Simulation summary

* CoPd [P4/mmm]: r²SCAN saturation magnetization 1.06 T, spin polarization of the density of states at the Fermi level -64 %; vs expt.: CoPd (Fm-3m): saturation moment per atom 1.16 μB (extrapolated to 0 K and infinite field, magnetic induction)
* Zr3WMn8 [P1]: r²SCAN saturation magnetization 0.028 T, spin polarization of the density of states at the Fermi level 16 %
* orthorhombic IrNiFeV [Pmmm, #47]: r²SCAN saturation magnetization 0.41 T, spin polarization of the density of states at the Fermi level -65 %
* tetragonal ZnCoMn₂ [P4mm, #99]: r²SCAN saturation magnetization 0.23 T, spin polarization of the density of states at the Fermi level 25 %